Simulation summary

amorphous InGaZnO<sub>4</sub> quenched at 270 K/ps, Ga atom (bonded to 4 O; to 5 O without the defect; 2.14 Å from the defect) at an O vacancy (charge 0; the missing O was bonded to 1 In and 2 Ga; nearest metals Ga at 1.7 Å, In at 2.0 Å, Ga at 2.1 Å, Ga at 3.0 Å and Zn at 3.3 Å)
functional: HSE06 on r²SCAN geometries
remark: such values missed their lab check; a learned potential made the glass
nuclear quadrupole coupling constant C_Q of ⁷¹Ga: 38.5 MHz